Simulation summary

According to WC, BeMg3Se2Te2 (space group Pmm2) has an average electron effective mass of 0.20 m_e.
According to DFT (r2SCAN), orthorhombic intermetallic Mg6RhPt5 (space group Cmmm, #65) (-1.5% uniaxial strain along [010]) has a cell volume per atom of 15.2 A^3/atom.
According to EAM (force field), rhombohedral intermetallic Co2Pt2Cu3 (space group R3m, #160) has an elastic constant C44 of 44.84 GPa, a VRH Poisson's ratio of 0.362, a longitudinal acoustic velocity (polycrystalline average) of 4.107 km s⁻¹, a polycrystalline shear wave velocity of 1.908 km s⁻¹ and a Debye temperature from elastic constants of 277.0 K.
According to LAK, rhombohedral intermetallic YPd2Zn (space group R-3m, #166) (remark: doubtful: it includes the strain energy of another functional's geometry) has a total energy with respect to the Pmma structure of -73.67 meV/atom.
At the SevenNet-l3i5 (machine-learned potential) level, orthorhombic Al4SiO4 (space group Cmc21, #36) shows a cell volume per atom of 15.9 A^3/atom.
At the r2SCAN+SOC level, orthorhombic intermetallic Ti3MoAl2 (space group Cmmm, #65) (on the lattice of Ti3MoGa2) shows a computed band-gap energy of 0.00 eV.
According to DFT (r2SCAN), hexagonal intermetallic V5Ta (space group P-62m, #189) has a DOS within ~0.2 eV of EF of 1.546 states/eV per atom.
According to DFT-PBEsol, rhombohedral CdSrPBr (space group R3m, #160) has a ΔEf of -1.11 eV/atom.